Computed values

[r²SCAN] CaO (space group Fm-3m), in tension along [100], other stresses relaxed: interatomic distance of the most elongated Ca-O neighbor pair at 0% strain in tension = 2.396 Å, interatomic distance of the most elongated Ca-O neighbor pair at 1% strain in tension = 2.420 Å, interatomic distance of the most elongated Ca-O neighbor pair at 2.5% strain in tension = 2.456 Å, interatomic distance of the most elongated Ca-O neighbor pair at 5% strain in tension = 2.516 Å, interatomic distance of the most elongated Ca-O neighbor pair at 7.5% strain in tension = 2.576 Å